Simulation summary

crystal  space group  functional  remark  result
P6$_3$/mmc Lu (0001) on P$\bar{3}$m1 Ac$_2$O$_3$ (0001)  -  r2SCAN+rVV10  -  minimum interfacial distance 2.13 Å; interface dipole barrier 2.24 eV
GaHf$_4$C$_2$  P6$_3$/mmc, no. 194  r2SCAN meta-GGA  -  ΔE$_f$ -0.79 eV atom⁻¹
P4/mmm FePt (001) on Pm$\bar{3}$m BaSnO$_3$ (100)  -  r2SCAN+rVV10  this method failed a lab check: work of separation  interface separation energy 2.28 J m-2
Fm$\bar{3}$m Au (111) on P$\bar{6}$2m Pt$_2$Ge (10$\bar{1}$0), lattice match 2  -  r2SCAN+rVV10  -  interface separation energy 2.46 J m-2; minimum interfacial distance 2.56 Å; V$_{CPD}$ 0.215 eV
interface between ZrB$_2$ and AlGaSb$_2$ (001)  -  r2SCAN meta-GGA  -  interface energy E$_{int}$ 1.91 J m-2
Pnnm NiSb2(010) on F-43m SiC(110)  -  r2SCAN+rVV10 with HSE06 band edges  this method failed a lab check: a barrier's change between two metals on one substrate  electron Schottky barrier 0.780 eV; hole Schottky barrier 1.44 eV
Cm AlGa$_3$N$_4$ (010) [wurtzite (11-20)] on R$\bar{3}$c PrAlO$_3$ (01$\bar{1}$2)  -  r2SCAN+rVV10  -  minimum interfacial distance 1.78 Å
Fm$\bar{3}$m KH (100) on F$\bar{4}$3m InP (110)  -  r2SCAN+rVV10  -  interface separation energy 0.746 J m-2; minimum interfacial distance 1.84 Å; interface dipole barrier -4.06 eV